DFT results

CdI2-type HfS$_2$, interstitial platinum atom by r2SCAN+rVV10 (remark: this charge state isn't settled) -> r$_{min}$(Pt–S), charge state q = +2 2.40 Å